Computed values

| crystal | symmetry | functional | remark | result |
|---|---|---|---|---|
| NbBTe | R-3m, no. 166 | SCAN+rVV10 | - | computed VBM–CBM gap 0.00 eV |
| Mn-Cu-Ga compound MnCuGa | P6_3/mmc, no. 194 | r2SCAN | doubtful | lowest zone-center optical phonon frequency (negative if imaginary) 83.56 1/cm |
| LiYS2 | R3m | r2SCAN | - | ρ 3.105 g/cm³; average nearest-neighbor distance ⟨dNN⟩ 2.693 Å; lattice parameter a 3.877 Å; lattice constant c 19.71 Å; mean Li-site bond distance (CN = 6) 2.833 Å |
| ordered AgSe0.25S0.75 | Pm, no. 6 | r²SCAN-L | - | cell volume per atom 20.4 A^3/atom |